As1 In3 P2 (space group P4mm, #99) / DFT-r2SCAN / density of states at the Fermi level: 0.318 states/eV per atom
MnP-type platinum silicide, (010) surface, slab thickness = 7.2 Å / DFT-PBEsol (remark: doubtful) / density of states at the Fermi level: 0.335 states/eV per atom
NiCu (space group P4/nmm) / DFT-PBE / density of states at the Fermi level: 1.280 states/eV per atom / Fermi-surface average of vF: 2.271 10⁵ m/s / spin polarisation near the Fermi level: -66.70 % / highest spin magnetic moment among all atomic sites: 0.432 μ_B
CsCl-type MgSc, (110) surface, slab thickness = 7.6 Å / DFT (LDA) / density of states at the Fermi level: 1.301 states/eV per atom
Ge1 Ni2 Si1 (space group P21/m, #11), (001) surface, slab thickness = 11.5 Å / DFT-r2SCAN / density of states at the Fermi level: 0.389 states/eV per atom
Co1 Hf2 Ni3 Si4 (space group Cm, #8), (010) surface, slab thickness = 7.4 Å / DFT-PBEsol (remark: doubtful: the cells may differ in a second way, such as a distortion that only some of them made, so their differences needn't come from the stated change) / density of states at the Fermi level: 0.710 states/eV per atom
tantalum(IV) sulfide (TaS2) (space group R-3m, #166), 2D sheet, 2 monolayers / WC / density of states at the Fermi level: 0.457 states/eV per atom
Nb2 Zr1 (space group Fmmm, #69), (010) surface, slab thickness = 14.8 Å / r²SCAN+SOC / density of states at the Fermi level: 1.498 states/eV per atom
Rh (space group Fm-3m), (111) surface, 6.5 Å film / PBEsol+SOC / density of states at the Fermi level: 1.515 states/eV per atom
ScNbC2 (space group R-3m), (11-20) surface, 4.8 Å film / rev-vdW-DF2 / density of states at the Fermi level: 0.526 states/eV per atom
MgPb (space group R-3m), (10-10) surface, 9.3 Å film / WC (remark: doubtful) / density of states at the Fermi level: 0.371 states/eV per atom
Ag2 Pd1, film, in (001) orientation,, approximately 9 Å thick, {110} in cubic notation / DFT-PBE / density of states at the Fermi level: 0.279 states/eV per atom
S2 Se2 Sn1 Ti1 (space group Pm, #6) / r²SCAN+D3(BJ)-ATM / density of states at the Fermi level: 0.195 states/eV per atom
C1 Ge1 Si2 (space group R3m, #160), (11-20) surface, slab thickness = 6.7 Å / DFT-PBEsol (remark: doubtful: the cells may differ in a second way, such as a distortion that only some of them made, so their differences needn't come from the stated change) / density of states at the Fermi level: 0.321 states/eV per atom
Cr1 Se2 Ti1 (space group P-3m1, #164), (11-20) surface, slab thickness = 3.6 Å / DFT (LDA) / density of states at the Fermi level: 0.822 states/eV per atom / spin polarisation near the Fermi level: -2.56 % / highest spin magnetic moment among all atomic sites: 3.152 μ_B
Ge1 Ni1 Pt1 Si1, film, in (010) orientation,, ~12 Å thick, outermost Pt replaced by Ru / WC / density of states at the Fermi level: 0.488 states/eV per atom